[DFT-PBEsol] Hf₂Ni₄Si₄Zr (Immm, No. 71): E_form = -0.95 eV/atom
[DFT (r2SCAN)] Cd₂S₄Sn (I4̄2m, No. 121): E_form = -0.64 eV/atom
[r2SCAN+rVV10] GeMg₈Te₁₂Zn₃ (P1, No. 1): E_form = -0.77 eV/atom
[hybrid DFT (HSE06)] Ca₇MgO₂₄Ti₈ (I4̄m2, No. 119): D_calc = 4.05 g cm⁻³, energy relative to competing phases = 46 meV per atom
[DFT (r2SCAN)] In₂Li₂Se₆Si (Cc, No. 9): D_calc = 4.35 g cm⁻³, energy relative to competing phases = -4 meV per atom, cohesive energy = 3.44 eV/atom [expt.: density = 4.489 g/cm³ (monoclinic, from X-ray cell)]
[DFT (r2SCAN)] Mg₁₂Nd (I4/mmm, No. 139): B0 = 41 GPa
[DFT (r2SCAN)] Ag₆Al₂Ca (P4/mmm, No. 123): calculated energy gap = 0.00 eV
[DFT (r2SCAN)] AlLa₃O₆ (Cmc2₁, No. 36): calculated energy gap = 4.72 eV